DFT results

Compound  System  Method  Remark  Result
[Co(H2O)6]²⁺ + C2H3O3⁻ = [Co(C2H3O3)(H2O)4]⁺ + 2 H2O (aqueous)  ligand, in any protonation state: glycolate  LC-ωPBE-D3(BJ)/SMD//B3LYP-D4 with no outer waters  the same calculation in ωB97M-V/SMD missed its lab check; the method's mean absolute error on like measurements is 8.8 log units  log10 K_assoc at T = 25 °C 6.6
formation of [In(S2O3)(H2O)5]⁺ and H2O from [In(H2O)6]³⁺ and S2O3²⁻ in aqueous solution  ligand, in any protonation state: thiosulfate  r2SCAN-D4/SMD//B3LYP-D4 with no outer waters  the same calculation in ωB97M-V/SMD missed its lab check; the method's mean absolute error on like measurements is 8.8 log units  log10 K_assoc at T = 25 °C 20.7
anation of aqueous [TiCl(H2O)5]²⁺ by Cl⁻ yielding [TiCl2(H2O)4]⁺ + H2O  -  LC-ωPBE-D3(BJ)/SMD//B3LYP-D4 with no outer waters  the same calculation in ωB97M-V/SMD missed its lab check; the method's mean absolute error on like measurements is 8.8 log units  log10 K_assoc at T = 25 °C 7.5
complex formation equilibrium [In(H2O)6]³⁺ + C6H15NO3 ⇄ [In(C6H15NO3)(H2O)3]³⁺ + 3 H2O in aqueous medium  ligand, in any protonation state: triethanolamine  PBE0-D3(BJ)/SMD//B3LYP-D4 with no outer waters  the same calculation in ωB97M-V/SMD missed its lab check; the method's mean absolute error on like measurements is 8.8 log units  log10 K_assoc at T = 25 °C 13.3
reaction [VOF2(H2O)3] + F⁻ ⇌ [VOF3(H2O)]⁻ + 2 H2O in aqueous solution  -  PBE0-D3(BJ)/SMD//B3LYP-D4 with no outer waters  the same calculation in ωB97M-V/SMD missed its lab check; the method's mean absolute error on like measurements is 8.8 log units  log10 K_assoc at T = 25 °C 18.6
[Bi(H2O)8]³⁺(aq) + NH3(aq) ⇌ [Bi(NH3)(H2O)7]³⁺(aq) + H2O  -  ωB97M-V/SMD//B3LYP-D4 with 12 explicit outer waters  this method missed its lab check; the method's mean absolute error on like measurements is 1.8 log units  log10 K_assoc at T = 25 °C 6.0; ΔG° of reaction at 25 °C -34.5 kJ mol⁻¹
[Co(NH3)3(H2O)3]³⁺(aq) + NH3(aq) ⇌ [Co(NH3)4(H2O)2]³⁺(aq) + H2O  -  PBE0-D3(BJ)/SMD//B3LYP-D4 with no outer waters  the same calculation in ωB97M-V/SMD missed its lab check; the method's mean absolute error on like measurements is 8.8 log units; a species may have a lower form  log10 K_assoc at T = 25 °C 9.6
the aqueous equilibrium [Fe(H2O)6]²⁺ + C3H4N2 ⇌ [Fe(C3H4N2)(H2O)5]²⁺ + H2O  ligand, in any protonation state: imidazole  PBE0-D3(BJ)/SMD//B3LYP-D4 with 12 explicit outer waters  the same calculation in ωB97M-V/SMD missed its lab check; the method's mean absolute error on like measurements is 2.2 log units  log10 K_assoc at T = 25 °C 3.9